According to r²SCAN, AgSiF6 (P-1) has a mean atomic volume of 12 Å^3/atom.
At the r²SCAN level, ZnGa2SiO6 (Cmcm) shows a mean atomic volume of 10 Å^3/atom.
At the r²SCAN+rVV10 level, a (110)-oriented surface of InSn2Sb (Pmmn) shows a surface formation energy of 0.7 J m-2.
At the GGA-PBEsol level, Co4Pd6Pt4Be (I4/mmm) shows a calculated density of 13.97 g/cm^3, an energy above the convex hull of competing phases of 48 meV per atom and a DOS at E_F of 1.32 per eV per atom.
At the r²SCAN level, a (001)-oriented surface of RuSb (Pnma) shows a vacuum work function of 4.6 eV.
At the r²SCAN+U level, SrMnGa2O6 (I4_1/a) shows a mean atomic volume of 14 Å^3/atom.
At the r²SCAN level, PdZn11 (P6_3/mmc) shows a net spin moment of 0.0 Bohr magnetons per atom.
At the r²SCAN level, Zr6MnSb2 (P-62m) shows a site magnetic moment (max.) of 2.96 μ_B, a saturation magnetisation μ_0M_s of 0.00 T, a magnitude of the spin polarisation of the Fermi-level density of states of 0.00 % and a magnetic energy difference ΔE = E_other − E_FM (lowest-energy other order) of -12 meV per magnetic atom.
According to r²SCAN+rVV10, Hf3P4 (P4/nmm) has a formation enthalpy of -1.2 eV/atom.
At the r²SCAN level, Th3Fe14Be (P-62m) shows a net spin moment of 1.8 Bohr magnetons per atom.
At the r²SCAN+rVV10 level, BaMgAsF (P4/nmm) shows a formation enthalpy of -2.3 eV/atom.
At the DD-r²SCANH with spin-orbit coupling level, Ba2(C2O4)(O2) (C2/m) shows a calculated energy band gap of 5.9 eV.
According to PET-OMat, harmonic, on a structure that the potential relaxed and DFT didn't, Co2Zr2TaN5 (C2/m) has a MLIP-predicted lowest ω_opt(Γ) (< 0 if imaginary) of -44 1/cm, a highest Γ-point phonon frequency without LO-TO splitting (machine-learning potential) of 673 1/cm, a lowest vibrational wavenumber among modes that double the unit cell (machine-learned force field, negative when imaginary) of -44 1/cm, a wavenumber of the largest imaginary mode from a machine-learned force field (written as negative, 0 if absent) of -44 1/cm and a phonon ω_max (MLIP) of 727 1/cm.
According to r²SCAN+U, CuB2O4 (P-1) has a bulk modulus B_0 of 168 GPa.
According to r²SCAN, a (12-2)-oriented surface of Sc2Zr2Ta7C9 (P-1) has a vacuum work function of 3.7 eV.
At the r²SCAN level, Mn2Ga6P (P222_1) shows a calculated density of 5.96 g/cm^3, an energy above the convex hull of competing phases of 73 meV per atom, an atomisation energy per atom of 3.16 eV/atom and a DOS at E_F of 0.29 per eV per atom.
According to r²SCAN, Pb2HfReO6 (C2/m) has a formation enthalpy of -2.1 eV/atom.
According to r²SCAN, LaSn3Si3 (P4/nmm) has a net spin moment of 0.0 Bohr magnetons per atom.
At the r²SCAN level, SrAl3 (Cmcm) shows a calculated density of 2.91 g/cm^3, an atomisation energy per atom of 3.41 eV/atom and a DOS at E_F of 0.364 per eV per atom.
At the r²SCAN level, NaSmUO5 (P2_1/c) (remark: 4f levels left out) shows a calculated energy band gap of 2.5 eV.
According to r²SCAN+rVV10, BiRuO4 (Pna2_1) has a formation enthalpy of -1.2 eV/atom.
At the DD-r²SCANH with spin-orbit coupling level, Li2InGaSe4 (I-4) shows a calculated energy band gap of 3.3 eV.
At the r²SCAN+rVV10 level, YNiTiS5 (P1) shows a site magnetic moment (max.) of 0.70 μ_B and a magnitude of the spin polarisation of the Fermi-level density of states of 0.00 %.
At the r²SCAN level, CsNa2YBi2 (Pbcm) shows a calculated density of 4.81 g/cm^3, an energy above the convex hull of competing phases of 28 meV per atom and an atomisation energy per atom of 2.64 eV/atom.